Q: What does PBE give for a (110)-oriented surface of monoclinic Cr₃Se₄ in C2/m, monoclinic (slab thickness = 10.5 Å)?
A: The surface energy σ is 0.54 J/m2.

Q: What does WC give for an ultrathin sheet of SrBiS₂F?
A: The CBM depth below vacuum is 4.40 eV.